Calculated properties

Co3FeNbZr in R3m
functional: PET-OMat-S (machine-learned potential)
Hill-averaged shear modulus G_H: 77.05 GPa
E_VRH: 199.8 GPa
frequency of the highest optical mode at Γ in the computed cell: 327.1 cm^-1
ΔH_mix relative to ZrNbCo4 (F-43m) and ZrNbFe4 (F-43m): -0.016 meV atom⁻¹
ν_H: 0.296
v_L (polycrystal): 5.558 km s⁻¹

Ca2MgPt2 in Immm
functional: HSEsol
N(E) within ~0.2 eV of E_F: 0.332 states/eV per atom

La4MgRu in F-43m, iron-for-ruthenium substitution, 1/4 substitution
functional: PET-OMat-S (machine-learned potential)
substitutional energy: 1.18 eV

BCaNPd in P4/nmm, (100) surface plane, 13.1 Å thick
functional: HISS
electron affinity χ: 2.94 eV

Ba6Ge4InZn3 in C2
functional: PET-MAD-S 1.6 (machine-learned potential)
Hill-averaged shear modulus G_H: 19.10 GPa
E_VRH: 48.30 GPa
frequency of the highest optical mode at Γ in the computed cell: 187.6 cm^-1
ΔH_mix relative to Ba3Zn2Ge2 (Immm) and Ba3In2Ge2 (Immm): -4.701 meV atom⁻¹
ν_H: 0.265
v_L (polycrystal): 3.345 km s⁻¹

Mo5Ta3 in P4/mmm, vanadium-for-molybdenum substitution (next to 2 Mo and 6 Ta), 1/20 substitution
functional: HSE06 hybrid DFT
remark: doubtful: it includes the strain energy of another functional's geometry
substitutional energy: 0.26 eV

TlInSc2O4 in Cm
functional: HSE06 hybrid DFT
mean atomic volume: 17.6 Å3/atom

CNTaTi in R3m, (11-20) surface plane, 9.2 Å thick
functional: r2SCAN meta-GGA
work function: 3.54 eV

D022 NbAl3 in I4/mmm, neutral Nb vacancy, 36-atom cell
functional: r2SCAN meta-GGA
average nearest-neighbor outward relaxation at the defect site: -0.027 angstrom
greatest distance moved by any host atom: 0.118 angstrom

BaIrO6Sr2 in C2/m
functional: MACE-MPA-0 (machine-learned potential)
mean atomic volume: 16.4 Å3/atom

Cs4GePb3Sb4 in Cm
functional: HSE06 hybrid DFT
ΔH_mix relative to CsGeSb (P63mc) and CsPbSb (P63mc): 13.98 meV atom⁻¹

Heusler HfNi2Al in Fm-3m, (110) surface, 10.6 Å film
functional: WC
N(E) within ~0.2 eV of E_F: 0.615 states/eV per atom